Calculated properties

compound & symmetry & case & functional & nearest-neighbor distance averaged over all atoms [Å] & average of the 6 shortest interatomic distances from the Sc site [Å] \\
\hline
tetragonal Sc$_{2}$YLaO$_{6}$ & I$\bar{4}$2m, No. 121 & on the lattice of LaYAl2O6 & PBEsol & 1.990 & 1.932 \\